DFT results

formula  symmetry  system  theory  remark  result
monoclinic Y2MgF8  #12  electrons as charge carriers  r2SCAN + spin-orbit coupling  -  peak relaxation-time-normalized power factor at room temperature 5.6 ×10¹⁰ W/(m K² s); peak relaxation-time-normalized power factor at 600 K 14 ×10¹⁰ W/(m K² s); peak relaxation-time-normalized power factor at 900 K 19 ×10¹⁰ W/(m K² s)
trigonal Na2PtF6  #150  electrons as charge carriers  r2SCAN + spin-orbit coupling  The electrons are so heavy that they may hop rather than move in bands, which the calculation assumes  peak relaxation-time-normalized power factor at room temperature 3.0 ×10¹⁰ W/(m K² s); peak relaxation-time-normalized power factor at 600 K 2.1 ×10¹⁰ W/(m K² s); peak relaxation-time-normalized power factor at 900 K 1.5 ×10¹⁰ W/(m K² s)
Ba2CaSnSe4  P2/m  holes  r2SCAN + spin-orbit coupling  -  peak relaxation-time-normalized power factor at room temperature 20 ×10¹⁰ W/(m K² s); peak relaxation-time-normalized power factor at 600 K 38 ×10¹⁰ W/(m K² s); peak relaxation-time-normalized power factor at 900 K 42 ×10¹⁰ W/(m K² s)
rhombohedral BaAl2Sb2O7  #155  electrons as charge carriers  r2SCAN + spin-orbit coupling  -  peak relaxation-time-normalized power factor at room temperature 15 ×10¹⁰ W/(m K² s); peak relaxation-time-normalized power factor at 600 K 28 ×10¹⁰ W/(m K² s); peak relaxation-time-normalized power factor at 900 K 39 ×10¹⁰ W/(m K² s)
orthorhombic CN  #58  electrons as charge carriers  r2SCAN + spin-orbit coupling  -  peak relaxation-time-normalized power factor at room temperature 17 ×10¹⁰ W/(m K² s); peak relaxation-time-normalized power factor at 600 K 42 ×10¹⁰ W/(m K² s); peak relaxation-time-normalized power factor at 900 K 71 ×10¹⁰ W/(m K² s)
rhombohedral RbPt2Se3  #166  p-type carriers  HSE06 + spin-orbit coupling  -  peak relaxation-time-normalized power factor at room temperature 12 ×10¹⁰ W/(m K² s); peak relaxation-time-normalized power factor at 600 K 24 ×10¹⁰ W/(m K² s); peak relaxation-time-normalized power factor at 900 K 34 ×10¹⁰ W/(m K² s)
kilchoanite (Ca3Si2O7)  -  electrons as charge carriers  HSE06 + spin-orbit coupling  -  peak relaxation-time-normalized power factor at room temperature 2.9 ×10¹⁰ W/(m K² s); peak relaxation-time-normalized power factor at 600 K 7.9 ×10¹⁰ W/(m K² s); peak relaxation-time-normalized power factor at 900 K 13 ×10¹⁰ W/(m K² s)
Mg2SnS4  Pnma  holes  r2SCAN + spin-orbit coupling  -  peak relaxation-time-normalized power factor at room temperature 14 ×10¹⁰ W/(m K² s); peak relaxation-time-normalized power factor at 600 K 29 ×10¹⁰ W/(m K² s); peak relaxation-time-normalized power factor at 900 K 39 ×10¹⁰ W/(m K² s)
rock-salt RbCl  -  electrons as charge carriers  HSE06 + spin-orbit coupling  -  peak relaxation-time-normalized power factor at room temperature 2.7 ×10¹⁰ W/(m K² s); peak relaxation-time-normalized power factor at 600 K 7.6 ×10¹⁰ W/(m K² s); peak relaxation-time-normalized power factor at 900 K 14 ×10¹⁰ W/(m K² s)
Dion–Jacobson layered perovskite RbCa2Nb3O10  -  electrons as charge carriers  HSE06 + spin-orbit coupling  -  peak relaxation-time-normalized power factor at room temperature 4.9 ×10¹⁰ W/(m K² s); peak relaxation-time-normalized power factor at 600 K 14 ×10¹⁰ W/(m K² s); peak relaxation-time-normalized power factor at 900 K 25 ×10¹⁰ W/(m K² s)
HfZrSeS5  Pm  holes  r2SCAN + spin-orbit coupling  The undoped crystal's own electrons and holes change the coefficient by 10 μV/K or more up to 10¹⁸ per cm³ at 900 K, and the second set's often at heavier doping and lower temperature too. Those values hang on the gap, and on giving electrons and holes the same relaxation time. r2SCAN usually makes a gap too narrow. HSE06 gives these bands a gap of 1.76 eV  peak relaxation-time-normalized power factor at room temperature 13 ×10¹⁰ W/(m K² s); peak relaxation-time-normalized power factor at 600 K 26 ×10¹⁰ W/(m K² s); peak relaxation-time-normalized power factor at 900 K 38 ×10¹⁰ W/(m K² s)
cubic MoSBr  #216  p-type carriers  HSE06 + spin-orbit coupling  The holes are so heavy that they may hop rather than move in bands, which the calculation assumes  peak relaxation-time-normalized power factor at room temperature 5.1 ×10¹⁰ W/(m K² s); peak relaxation-time-normalized power factor at 600 K 5.4 ×10¹⁰ W/(m K² s); peak relaxation-time-normalized power factor at 900 K 5.8 ×10¹⁰ W/(m K² s)
hexagonal Cd(OH)Cl  #186  p-type carriers  HSE06 + spin-orbit coupling  -  peak relaxation-time-normalized power factor at room temperature 45 ×10¹⁰ W/(m K² s); peak relaxation-time-normalized power factor at 600 K 67 ×10¹⁰ W/(m K² s); peak relaxation-time-normalized power factor at 900 K 73 ×10¹⁰ W/(m K² s)
Hg2CdTe2Se  Cmc21  holes  HSE06 + spin-orbit coupling  -  (S²σ/τ)_max at room temperature subject to abs(S) ≥ 100 μV/K 4.4 ×10¹⁰ W/(m K² s)
orthorhombic MgHg2S3  #44  p-type carriers  HSE06 + spin-orbit coupling  -  (S²σ/τ)_max at room temperature subject to abs(S) ≥ 100 μV/K 11 ×10¹⁰ W/(m K² s)
LaGaOSe2  Pca21  electrons  r2SCAN + spin-orbit coupling  -  peak relaxation-time-normalized power factor at room temperature 4.1 ×10¹⁰ W/(m K² s); peak relaxation-time-normalized power factor at 600 K 8.0 ×10¹⁰ W/(m K² s); peak relaxation-time-normalized power factor at 900 K 13 ×10¹⁰ W/(m K² s)